Computed values

Compound & System & Method & Remark & ¹⁷O quadrupolar coupling constant C_Q [MHz] \\
\hline
amorphous In-Ga-Zn oxide (In:Ga:Zn = 3:2:1) & O atom (bonded to 1 In, 1 Ga and 1 Zn at 1.85 to 2.03 Å), defect-free, quenched sample 6 & r2SCAN with semicore states & such values missed their lab check; a learned potential made the glass & 5.56 \\